{"formula": "glassy InGaZnO4", "case": "In atom (bonded to 6 O; 2.78 Å from the defect) at interstitial H (charge +1; as a hydroxyl; nearest metals Zn at 2.2 Å, In at 2.6 Å, Ga at 2.7 Å, In at 2.8 Å and Ga at 2.9 Å)", "xc": "LAK on r²SCAN geometries", "remark": "such values missed their lab check, which had only other elements; a learned potential made the glass", "quadrupole coupling C_Q of ¹¹⁵In [MHz]": 106}